Cs4Bi2AsCl3 [Cm] by r²SCAN (remark: doubtful: the cell and its end members may not have kept one structure) → mixing enthalpy with respect to Cm Cs4As3Cl3 and Cm Cs4Bi3Cl3 6.952 meV atom⁻¹